First-principles data

PBE predicts that OsZnAs₂ (space group #160) (remark: doubtful: it includes the strain energy of another functional's geometry) has a formation energy of 0.36 eV/atom.
PBE predicts that NbSiC₂ (space group #156) has a formation energy of 0.00 eV/atom.
PBEsol gives Ga₂InYN₄ (space group #82) a formation energy of -0.64 eV/atom.
r2SCAN+rVV10 predicts that GeSiCSn (space group #160) has a formation energy of 0.25 eV/atom.